First-principles data

V₄NiCoSe₈ in P1̄ by r²SCAN -> mean bond length at the Co site for 6-fold coordination 2.452 Å